Q: What does HSE06 give for the (112̄0) facet of RbGeVCl₆ in P312 (6.5 Å film)?
A: The net moment is 0.22 μB/atom.

Task: estimate the PBEsol result for the Ni(Co) defect in NpCo₂ in Fd3̄m (1 in 16).
Answer: lattice constant a 6.810 Å, mean distance from the doped site to its 6 nearest neighbours 2.395 Å and change in volume per atom 0.443 %